dissociation of adsorbed HI into adsorbed H and I on Mo(110) with 2.9 preadsorbed (CH<sub>3</sub>)<sub>3</sub>CN per nm², lateral cell area: 1.75 nm²
functional: harmonic transition-state theory on rev-vdW-DF2
remark: this method missed its lab check on clean surfaces' barriers; the saddle is mainly another motion than the bond's breaking
log10 of the rate constant of the forward reaction in s⁻¹ at 200 °C: 11.4
log10 of the rate constant of the forward reaction in s⁻¹ at 300 °C: 11.6
log10 of the rate constant of the forward reaction in s⁻¹ at 400 °C: 11.8
common logarithm of the rate constant of the back reaction in s⁻¹ per site, at 300 °C and unit coverages: -10.4